formula & space group & case & functional & remark & surface energy [J/m²] \\
\hline
GeSiO4 & P-421m & (100) surface, 8.6 Å film & PET-OMAD-S (machine-learned potential) & - & 1.1 \\
TaS & P-6m2 & (11-20) surface, 6.5 Å film & DFT-PBE & - & 1.1 \\
ditantalum silicide (Ta$_2$Si) & I4/mcm & (1 0 1) facet, 7.7 Å thick & MACE-MPA-0 (machine-learned potential) & - & 2.5 \\
orthorhombic palladium monosilicide & - & (0 0 1) facet, 6.2 Å thick & WC & - & 1.9 \\
zirconium diphosphide (ZrP$_2$) & Pnma & (0 1 0) facet, 3.5 Å thick & RPBE & doubtful: it includes the strain energy of another functional's geometry & 0.9 \\
Hf$_2$RuNi & P4/mmm & (1 1 0) facet, 4.5 Å thick & WC & doubtful: it includes the strain energy of another functional's geometry & 2.1 \\
monoclinic lithium zirconate & C2/c & (0 1 0) facet, 13.6 Å thick & SevenNet-0 (machine-learned potential) & - & 2.1 \\
ordered CoGa$_{0.5}$Al$_{0.5}$ & P4/mmm & (1 1 0) facet, 6.0 Å thick & DFT (LDA) & doubtful: it includes the strain energy of another functional's geometry & 2.4 \\
Ru$_2$NiAl$_3$ & Cmmm & (0 1 0) facet, 6.2 Å thick & MACE-MPA-0 (machine-learned potential) & - & 2.1 \\
Li$_2$NbBiO$_6$ & R-3 & (11-20) facet, 10.4 Å thick & DFT-PBEsol & - & 1.0 \\
IrPd2NiSi2 & P3m1 & (11-20) surface, 4.0 Å film & DFT (r2SCAN) & doubtful: it includes the strain energy of another functional's geometry & 1.8 \\
TaRu$_2$Al & P4/mmm & (1 1 0) facet, 6.6 Å thick & MACE-MPA-0 (machine-learned potential) & - & 2.2 \\
FeCo$_2$Ni$_3$ & C2/m & (1 0 0) facet, 8.0 Å thick & MEAM (force field) & - & 1.8 \\
Al$_2$NP & P3m1 & (11-20) facet, 5.2 Å thick & DFT-PBE & - & 0.7 \\
Heusler TiCo$_2$Sn & Fm-3m & (1 1 0) facet, 6.4 Å thick & PET-OMat-S (machine-learned potential) & - & 1.6 \\
ordered Cd$_{0.5}$Hg$_{0.5}$Te & R3m & (11-20) facet, 4.7 Å thick & DFT-PBE & - & 0.1 \\